Crystal	Case	Functional	Remark	Result
(101)-oriented alpha-cristobalite SiO2 with 4.9 Q3 Si-OH surface sites per nm²	band of the Si-O stretch of O bonded to Hf and Si (mixed with the Hf-O stretch of O bonded to Hf and Si; one mode per cell) at the reacting site after the step O-H* + Hf(OiPr)4 → O-Hf(OiPr)3* + iPrOH, in-plane cell area of 1.6 nm²	rev-vdW-DF2	the product may have lower forms	average bond length for the stretching mode 1.612 angstrom
β-Si3N4(0001) with 6.0 NH2 and 6.0 NH per nm²	band of the Si-N stretch of NH2 bonded to Si (the higher in wavenumber of 2 such; 2 modes per cell) at the reacting site after the step N-H* + Hf(NMe2)4 → N-Hf(NMe2)3* + HNMe2, 1.5 nm² cell	rev-vdW-DF2	the product may have lower forms	average bond length for the stretching mode 1.727 angstrom
dimerized Si(100)-(2×1) slab with one Si–OH and one Si–H bond per dimer (all Si–OH on the same side of the row)	band of the Si-H stretch of SiH bonded to three Si (one mode per cell) at the reacting site before the step O-H* + O-HfCl3* → (O)2HfCl2* + HCl (earlier: HfCl4 binds at O-H and loses Cl as HCl), in-plane cell area of 1.2 nm²	rev-vdW-DF2	-	average bond length for the stretching mode 1.501 angstrom
hydroxylated m-HfO2(-111) (2.3 terminal OH and 2.3 μ-OH per nm²)	band of the Si-O stretch of O bonded to three Hf and Si (mixed with the Hf-O stretch of O bonded to Hf and Si; one mode per cell) at the reacting site after the step O-H* + Si(nPr)Cl3 → O-Si(nPr)Cl2* + HCl, in-plane cell area of 1.3 nm²	r2SCAN+rVV10	the product may have lower forms	average bond length for the stretching mode 1.787 angstrom; Cartesian spring constant between the bonded atoms along the internuclear axis 6.9 eV/Å²; band composition (share of the assigned motion) 37 %